Computed values

GaBa3N3 (space group P21/c, #14) (temperature: 900, bands: hse06, carriers: electrons, doping: 19) was studied in perturbation theory (r²SCAN), where its ε_inf specified in the AMSET settings equals 7.2.
AgCu2Sc3Se6 (space group P31m) (temperature: 900, bands: hse06, carriers: electrons, doping: 19) was studied in perturbation theory (r²SCAN), where its ε_inf specified in the AMSET settings equals 9.9.
Within perturbation theory (r²SCAN), Ce2CdN2Se2 (space group P42/nmc) is found to have an ε_inf specified in the AMSET settings of 10.5.
SnAlAuTe4 (space group I-4, #82) (temperature: 600, bands: hse06, carriers: holes, doping: 19) was studied in perturbation theory (r²SCAN), where its ε_inf specified in the AMSET settings equals 11.4.